Simulation summary

[r²SCAN+SOC] Hf4N5 (I4/m), neutral N vacancy (5-fold site), 36-atom cell, N-rich (remark: doubtful: it includes the strain energy of another functional's geometry): energy of formation = 4.0 eV
[r²SCAN+SOC] rhombohedral Ca₃PtZn₈ (R-3m), neutral Ca vacancy (V(Ca)) (20-fold site), 48-atom cell, from the pure elements: energy of formation = 2.2 eV